Calculated properties

F6 Pd1 Tl2 [P-3m1, no. 164], substitutional In on the Tl site (In_{Tl}), 1 in 6 by r²SCAN+rVV10 → substitution energy 0.32 eV
As1 Cu3 Se4 [I-42m, no. 121], substitutional Na on the Cu site (Na_{Cu}) (site 2 of 2), 1 in 15 by r2SCAN → substitution energy -0.97 eV
As4 Mg1 Ru6 [P-6m2, no. 187], substitutional Au on the Ru site (Au_{Ru}) (4-fold site), 1 in 18 by r2SCAN → substitution energy 0.73 eV
La3 Ru2 Zn9 [C2/m, no. 12], substitutional Y on the La site (Y_{La}) (17-fold site), 1 in 6 by HSE06 → substitution energy -0.12 eV
Au2 Ge2 Mg1 Sr1 [C2/m, no. 12], substitutional In on the Au site (In_{Au}), 1 in 8 by PET-MAD-S 1.6 (machine-learned potential) → substitution energy 0.54 eV
Mn1 O2 Rb1 [P-1, no. 2], substitutional S on the O site (S_{O}) (site 4 of 6), 1 in 12 by HSE06 (remark: not the ground state) → substitution energy 1.96 eV
cubic PdSe2, substitutional Al on the Pd site (Al_{Pd}), 1 in 8 by vdW-DF3-opt2 → substitution energy -0.55 eV
Ge7 Si6 Sn3 [Cm, no. 8], substitutional P on the Ge site (P_{Ge}) (site 2 of 7), 1 in 14 by PBEsol (remark: doubtful) → substitution energy 0.22 eV
In3 N6 Sc2 Y1 [Pmmm, no. 47], substitutional S on the N site (S_{N}) (next to 4 In and 2 Sc), 1 in 24 by r2SCAN → substitution energy 0.62 eV
Sn5BiSe6 [C2/m], Al substituting for Sn (site 3 of 3), 1 in 20 by optB88-vdW (remark: doubtful: it includes the strain energy of another functional's geometry) → substitution energy 0.12 eV
M'-type YTaO4, substitutional Sb on the Ta site (Sb_{Ta}), 1 in 4 by WC (remark: doubtful: it includes the strain energy of another functional's geometry) → substitution energy 6.48 eV
C54 RuAl2, substitutional In on the Ru site (In_{Ru}), 1 in 8 by HSE06 (remark: doubtful: it includes the strain energy of another functional's geometry) → substitution energy 5.87 eV
Ca1 O7 Si2 Zr1 [C2, no. 5], substitutional Bi on the Si site (Bi_{Si}), 1 in 6 by PET-OMat-S (machine-learned potential) → substitution energy 7.20 eV
NbRhSi [Pnma], Co substituting for Rh, 1 in 8 by PBEsol → substitution energy 0.50 eV
Ni6 Pd1 [I4/mmm, no. 139], substitutional Au on the Pd site (Au_{Pd}), 1 in 5 by MACE-MPA-0 (machine-learned potential) → substitution energy 0.35 eV
Ca1 P2 Ru2 [I4/mmm, no. 139], substitutional Sr on the Ca site (Sr_{Ca}), 1 in 5 by HSE06 → substitution energy 0.29 eV
Ca1 N4 P2 [Cc, no. 9], substitutional Mo on the P site (Mo_{P}) (site 2 of 2), 1 in 8 by rev-vdW-DF2 (remark: doubtful: it includes the strain energy of another functional's geometry) → substitution energy 2.41 eV
1T-PtSe2 [P-3m1, no. 164], substitutional Zr on the Pt site (Zr_{Pt}), 1 in 9 by MS1 (remark: doubtful: it includes the strain energy of another functional's geometry) → substitution energy -2.40 eV
Ag1 La5 Mg4 [P4/mmm, no. 123], substitutional Cu on the Ag site (Cu_{Ag}), 1 in 4 by PBEsol → substitution energy 0.41 eV
YCu6O8Cl [Fm-3m], Zn substituting for Cu, 1 in 12 by PBEsol → substitution energy -1.34 eV
anorpiment (As2S3), substitutional Pb on the As site (Pb_{As}) (site 1 of 4), 1 in 16 by r²SCAN+D3(BJ) (remark: doubtful: it includes the strain energy of another functional's geometry) → substitution energy 0.25 eV
Hf3 Se10 Ti2 [P-3m1, no. 164], substitutional I on the Se site (I_{Se}) (site 3 of 5), 1 in 30 by rVV10 → substitution energy 0.20 eV
Nb1 S8 Sn2 Zr1 [Pm, no. 6], substitutional Ga on the Sn site (Ga_{Sn}) (site 2 of 2), 1 in 8 by HSE06+D3(BJ) (remark: doubtful: it includes the strain energy of another functional's geometry) → substitution energy -0.49 eV
Au1 Ga1 [Pnma, no. 62], substitutional Ni on the Au site (Ni_{Au}), 1 in 16 by r2SCAN → substitution energy -0.08 eV
karrooite (MgTi2O5) [Cmcm, no. 63], substitutional W on the Mg site (W_{Mg}), 1 in 6 by HSE06 (remark: doubtful: it includes the strain energy of another functional's geometry) → substitution energy 5.48 eV
cubic MgO2, substitutional Se on the O site (Se_{O}), 1 in 32 by BLYP (remark: doubtful: it includes the strain energy of another functional's geometry) → substitution energy 3.40 eV
La7 Pt2 Te2 [Imm2, no. 44], substitutional K on the La site (K_{La}) (3-fold site), 1 in 21 by r2SCAN → substitution energy 1.07 eV
YI3, La substituting for Y in a sheet, 1 in 8 by SevenNet-0+D3(BJ) (machine-learned potential) → substitution energy -0.28 eV
Pt9AgCu2 [P4/mmm], Pb substituting for Ag, 1 in 4 by r²SCAN+SOC (remark: doubtful: it includes the strain energy of another functional's geometry) → substitution energy 0.12 eV
YBO2Se [Cmc21], Cl substituting for O (next to 2 B), 1 in 12 by PBEsol → substitution energy 6.06 eV
P3 V5 [P6_3/mcm, no. 193], substitutional Te on the P site (Te_{P}), 1 in 12 by HSE06 → substitution energy 3.87 eV
K1 Nb1 O3 [Amm2, no. 38], substitutional Mo on the Nb site (Mo_{Nb}), 1 in 6 by HSE06 (remark: doubtful: it includes the strain energy of another functional's geometry) → substitution energy 3.89 eV